When MgPtSc [Cmcm, No. 63] (-4.5% (001) biaxial strain, out-of-plane dimension fixed) is calculated with rev-vdW-DF2, the density of states within about 0.2 eV of the Fermi energy is 0.598 states/eV per atom, the E_strained − E_unstrained is 65.11 meV atom⁻¹ and the direction-averaged in-plane stress σip (positive for tension) is -13.83 GPa. When CsF6Tc [Fm-3m, No. 225] is calculated with r2SCAN, the mass per unit volume is 2.462 g/cm^3, the mean nearest-neighbour distance is 2.017 Å and the a-axis lattice constant is 9.762 Å.